gas-phase dissociative electron attachment e⁻ + Zr(SiH3)(OMe)3 → Zr(SiH3)(OMe)2⁻ + OCH3 by PBE0-D3(BJ)//ωB97X-D3(BJ) (remark: not checked against measurements; a ground state's spin is unsure) -> thermodynamic threshold (T = 0 K) 4.24 eV
Al3Ta (space group I4/mmm), interstitial Al, D022 structure by r²SCAN + defect scattering theory (remark: not checked against measurements; only the initial slope, as a whole at.% may add far less; may not be converged with the cell's size; a host atom left its site as it relaxed; spin-orbit coupling would change it) -> direction-averaged residual resistivity per atomic percent in the dilute limit 44.5 μΩ cm per at.%, dilute-limit defect resistivity per at.% for current along a 35.3 μΩ cm per at.%, residual resistivity increase per at.% of defects along [001], dilute limit 62.9 μΩ cm per at.%
initially bare diamond(100), with symmetric dimers (2×1), after adsorbing 7.9 H per nm², 1.01 nm² cell by HSE06//r²SCAN+rVV10 (remark: r2SCAN+rVV10 missed its lab check on level shifts; r2SCAN+rVV10's magnetism here may be an artefact) -> valence band maximum of the slab relative to vacuum -5.62 eV, lowest unoccupied state of the slab, referenced to the vacuum level -2.41 eV
Mg-Ta co-doped wurtzite AlN with 8.33% Mg and 4.17% Ta on the cation sites, zero stress, one Al42Mg4Ta2N48 special quasirandom structure (SQS) by r²SCAN+rVV10 -> ECN of N 3.9, mean interatomic distance from N to its bonded neighbors 1.903 Å
single H2O inserted into amorphous In-Ga-Zn oxide (1:4:1 cation ratio) as an intact molecule or an OH pair, at a site beside a void where it rests at charge 0 as a whole molecule, with O bonded to In at 2.31 Å by HISS (remark: a learned potential made the glass; not checked against measurements, and a related check on crystals missed; one site in one model) -> dissociation energy ΔE_diss (intact molecule → two hydroxyls) 0.14 eV
CH3CHCHC(CH3)O adsorbed on the (111) facet of CoSi2 with Si as the terminating layer by detailed balance with unit sticking on rev-vdW-DF2 (remark: this method missed its lab check on binding energies) -> base-10 logarithm of the desorption rate constant in s⁻¹ at 200 °C 2.3, base-10 logarithm of the desorption rate constant in s⁻¹ at 300 °C 5.3, base-10 logarithm of the desorption rate constant in s⁻¹ at 400 °C 7.3
native copper oxide modeled as Cu2O(100) with 5.6 bridging OH nm⁻², MoCl5 adsorbed on a full inhibitor layer of aniline (bound by aniline + OH* → C6H6N* + H2O; 4.2 per nm²), 1.43 nm² supercell, gas pressure 10 Pa by transition-state theory on r²SCAN+rVV10 (remark: not checked against measurements; the adsorbed precursor is ionized, so this holds only at about one per cell; with estimated vibrations) -> log10 of the equilibrium fractional coverage of the molecular (non-dissociated) precursor state at 400 °C, ignoring its reactions -6.2
rhombohedral MoS2, interstitial Si, dopant-favourable growth limit, μ_Si − μ_Si(elemental) = -0.26 eV by r²SCAN+rVV10 with HSE06 band edges (remark: a lower state may be missing; not checked against measurements) -> energy of formation for net charge +2 with the electron chemical potential at the VBM 1.84 eV, energy of formation for net charge +1 with the electron chemical potential at the VBM 2.98 eV, energy of formation for net charge 0 with the electron chemical potential at the VBM 4.02 eV, defect formation energy E^f for a mid-gap Fermi level 3.27 eV
gaseous OsI4⁺, doublet, cation of: osmium tetraiodide by ωB97M-V//ωB97X-D3(BJ) (remark: the ion may have a lower form) -> electronic energy of the quartet relative to the doublet 0.23 eV
monoclinic Ga2O3, complex formed by an O vacancy defect and N at the O position, charge +1, on the Ga site with 4 O at 1.84 to 1.87 Å, the O site with 4 Ga at 1.87 to 2.08 Å and the O site with 4 Ga at 1.87 to 2.08 Å, atom: O with 4 Ga at 1.89 to 2.06 Å, 2.1 Å from the defect by HSE06 ΔSCF on r²SCAN geometries (remark: such values missed their lab check) -> O 1s core-level shift relative to the same site in the perfect crystal 0.93 eV, O 1s XPS chemical shift vs. the mean of all oxygen sites in the defect-free crystal 0.70 eV
amorphous SiO2 surface with an OH density of 4.1 nm⁻², reaction O-H* + Hf(MeCp)2Me2 → O-Hf(MeCp)2Me* + CH4 (Hf(MeCp)2Me2 = dimethylbis(methylcyclopentadienyl)hafnium) at a full inhibitor layer of (dimethylamino)trimethylsilane (bound by SiMe3(NMe2) + H* → SiC3H9* + C2H7N; 2.8 per nm²), less one molecule per cell,, 1.45 nm² supercell by optB88-vdW//r²SCAN+rVV10 (remark: not checked against measurements; one patch of a glass that a learned potential made; the slab has a lower form) -> TS energy relative to separated reactants 0.03 eV, barrier height measured from the adsorbed state 1.16 eV, shift of the transition-state energy by the inhibitor, inhibited less uninhibited surface, each at its best site 0.81 eV, ΔEr for forming the adsorbed products from the non-interacting reactants -1.73 eV, reaction energy from the separated reactants to the separated products -2.17 eV
amorphous phase of In-Ga-Zn-O with 2:1:2 cation stoichiometry, In atom (bonded to 4 O; 2.44 Å from the defect) at interstitial H (charge +1; as a hydroxyl; nearest metals Ga at 2.4 Å, In at 2.4 Å, In at 2.7 Å, Zn at 2.8 Å and Zn at 3.0 Å) by DFT-r2SCAN (remark: such values missed their lab check, which had only other elements; a learned potential made the glass) -> indium-115 quadrupolar coupling C_Q 312 MHz, η (EFG) 0.82
baddeleyite-type HfO2, S at the O position, charge state 0, at the O site coordinated by 3 Hf at 2.04–2.14 Å by DFT-r2SCAN (remark: such values missed their lab check) -> initial-state ΔEB(O 1s) w.r.t. perfect crystal (one atom at r = 4.3 Å from defect center, higher-valued of 2 site types at this r) 0.26 eV
Ag (space group Fm-3m), freestanding 0.77-nm-diameter nanowire oriented along the [111] direction, 19 atoms/cell, 300 K, I ∥ wire axis by RPBE on rescaled r²SCAN geometries (remark: not checked against measurements) -> G_ball (ΔEF = -0.2 eV) 5.30 G₀, G_ball (ΔEF = -0.1 eV) 5.92 G₀, G_ball (ΔEF = +0.1 eV) 4.12 G₀, G_ball (ΔEF = +0.2 eV) 3.99 G₀
MIM structure with a monoclinic ZrO2(010) dielectric, TiN(001) electrodes and 5.5 × 10¹⁴ cm⁻² of excess O, Zr atom (bonded to 8 O at 2.10 to 2.53 Å; 3.2 Å from the defect's centre; 3.0 Å into the monoclinic ZrO2(010) from the electrode's outer plane) at H on O's site (2.0 Å into the monoclinic ZrO2(010) from the electrode's outer plane) in a stack by LAK ΔSCF on r²SCAN geometries (remark: atoms' shifts narrowly missed their lab check; one small model of the interface; includes a wider rearrangement of the stack; atoms move off their sites; without the defect, a final state screened by an electron from the metal, up to 1 eV under the poorly screened one; a final state screened by an electron from the metal, up to 1 eV under the poorly screened one) -> Zr 3d core-level shift relative to the same atom in the defect-free structure 0.16 eV
non-crystalline ZrO2, reaction Zr-O + H2O → Zr-OH + H-O of one molecule with one Zr-O bond, one bond chosen as representative, 2.05 Å long, coordination 6 O at the attacked Zr and 3 Zr at the leaving O, angles to the bond at that O 99° and 125° by rev-vdW-DF2 on r²SCAN+rVV10 geometries (remark: the same calculation in r2SCAN+rVV10 missed its lab check on reaction energies; a learned potential made the glass; other bonds change too; the search is unsure in glasses with a metal; the attacked bond doesn't fully break) -> reaction energy relative to the gas-phase molecule and the pristine glass (negative = exothermic) 0.10 eV
gas-phase ion-pair formation e⁻ + SiMe2F2 → SiMe2F⁺ + F⁻ + e⁻ by CCSD(T)//ωB97X-D3(BJ) (remark: not checked against measurements) -> thermodynamic threshold (T = 0 K) 10.48 eV
4H-SiC, Rh at the Si position, at the 2b Wyckoff position with 4 C nearest neighbours, average distance 1.89 Å by DD-RSH-CAM -> 0–0 transition energy for hole capture starting from charge state 0 1.72 eV, E_rel (h⁺ capture at q = 0) 0.34 eV, mean phonon energy of the q → q + 1 hole-capture transition with q = 0 86 meV, lower-bound estimate of the Huang–Rhys parameter S for hole trapping in charge state 0 3.9, classical barrier for nonradiative hole capture in charge state 0 1.42 eV, luminescence peak if a centre of charge 0 captures a hole radiatively 1.38 eV
the gas-phase dissociative ionization e⁻ + SbCl → Sb⁺ + Cl + 2 e⁻ by CCSD(T)//ωB97X-D3(BJ) (remark: not checked against measurements; an atom's spin-orbit lowering may be too small) -> thermodynamic threshold (T = 0 K) 11.69 eV
second intermediate species formed when an aqueous HF2⁻ ion breaks the gallium–oxygen bond of the Ga2O3 model compound GaF2(H2O)-OGa(OH)2(H2O), 3 further explicit waters, etchant at 1 mol/L, a path on which the metal first binds the new group; at this point: with the bond whole and a new group other than water on the metal by B3LYP-D4/C-PCM -> internuclear distance of the scissile Ga–O bond to the leaving group 2.009 Å
Ni adatom on bare NiAl(110) by r²SCAN+rVV10 (remark: this method missed its lab check on metal adatoms) -> adatom adsorption energy, E_ads = E(slab+atom) − E(slab) − E(atom) -3.645 eV
wurtzite ZnO (space group P63mc), Al on Zn's site next to N on O's site, charge 0, Cs symmetry, local vibrational mode: the 4th highest of 9 by DFT-r2SCAN (remark: its lab check passed, but had no case like this) -> ω_harm 644 cm⁻¹, localised-mode wavenumber in the harmonic approximation for ¹⁵N rather than ¹⁴N on the defect's N site 643 cm⁻¹
GaN, Mn at the Ga position by DFT-HSE06 (remark: this method missed its lab check on levels) -> E_ZPL (electron capture, initial charge 0) 1.62 eV, Franck-Condon shift dFC for capture of an electron by a center of charge 0 0.67 eV, avg. phonon energy (e⁻ capture at q = 0) 78 meV, lower-bound Huang-Rhys factor for capture of an electron by the defect with charge 0 8.7, classical energy barrier to non-radiative electron capture by the defect in charge state 0 0.34 eV, luminescence peak if a centre of charge 0 captures an electron radiatively 0.95 eV
H-covered Ge(001)-2×1, reaction GeH2(g) + H* → GeH3* (insertion in a surface bond) at a surface Ge atom, 2.56 nm² surface cell by ωB97M-V//r²SCAN+rVV10 with a CCSD(T) cluster correction (remark: not checked against measurements) -> E_ads before reaction (negative = bound) -0.87 eV, energy change on going from the separated reactants to the product -2.25 eV
the reaction NH3* + O* → NH2* + OH* on Ir(211) by optB88-vdW//rev-vdW-DF2 (remark: the same calculation in rev-vdW-DF2 missed its lab check; the barrier may be too low, as DFT didn't follow the whole path) -> transition-state energy relative to the separately adsorbed reactants 0.82 eV
w-AlN:In with In at 50% of cation sites, cell relaxed to zero stress, single Al24In24N48 SQS, all units switched together via the layered hexagonal phase by DFT (LDA) (remark: not checked against measurements) -> barrier height for polarization switching 322.7 meV per formula unit, E_reversed − E_initial (dopants fixed in place) 1.0 meV per formula unit, half the switched polarization along c 122.5 μC/cm2
anatase TiO2 (space group I41/amd), interstitial Cu by DFT-HSE06 (remark: a lower state may be missing; less sure for a partly filled d or f shell; the host's gap is unsure; this method missed its lab check) -> (3+/2+) defect level above the top of the valence band 1.30 eV, (3+/2+) defect level below the bottom of the conduction band 2.39 eV, (2+/+) defect level above the top of the valence band 3.14 eV, (2+/+) defect level below the bottom of the conduction band 0.55 eV
reaction cyclo[CH2CH2CHCHCH]* → CpH* + H* on Si-terminated HfSi(210) (axes b < c < a) by rev-vdW-DF2 (remark: this method missed its lab check) -> activation barrier relative to the adsorbed reactant 0.60 eV
CH2CHCH2(ads) on Mo(110), surface cell area 1.12 nm² by rev-vdW-DF2 (remark: a forced packing, past saturation) -> ΔEf per adsorbate at 6.2 nm^-2 vs. CH4(g) and H2(g), mean 2.49 eV, ΔEf per adsorbate at 7.1 nm^-2 vs. CH4(g) and H2(g), mean 2.88 eV
MgO, As at the O position, charge-neutral, 1 unpaired spin by DFT-HSE06 -> on-site force constant of As along the softest direction 18.5 eV/Å², middle eigenvalue of the on-site force-constant matrix of As 22.6 eV/Å², maximum principal value of the onsite force-constant tensor Φii of the arsenic atom 22.6 eV/Å²
orthorhombic Ta3N5, interstitial Ti by DFT-HSE06 (remark: a lower state may be missing; less sure for a partly filled d or f shell; this method missed its lab check) -> (4+/3+) defect level above the top of the valence band 1.37 eV, (4+/3+) defect level below the bottom of the conduction band 0.90 eV, (3+/2+) defect level above the top of the valence band 1.71 eV, (3+/2+) defect level below the bottom of the conduction band 0.56 eV
TaC (space group Fm-3m), random vacancies on the Ta sublattice, 12.0 defects per 100 lattice sites, i.e. 24% of the Ta sublattice by DFT-PBEsol (remark: some light atoms bonded to each other) -> r.m.s. atomic displacement √⟨u²⟩ relative to the lattice sites 0.34 Å, largest principal strain against the perfect crystal at equal volume (in any cell, uncertain by up to 2 points) 0.8 %